{"compound": "LaCu2Sb2O4S2", "space_group": "I4/mmm", "method": "r²SCAN+rVV10", "resistivity times mean free path along worst axis [×10⁻¹⁶ Ω m²]": 382}
{"compound": "titanium copper phosphide TiCu2P", "space_group": "I41/amd", "method": "DFT-r2SCAN", "shear modulus [GPa]": 74.9, "Young's modulus [GPa]": 195, "Poisson ratio": 0.31, "density [g/cm³]": 6.73, "hydrostatic bulk modulus [GPa]": 168, "universal anisotropy index": 0.48}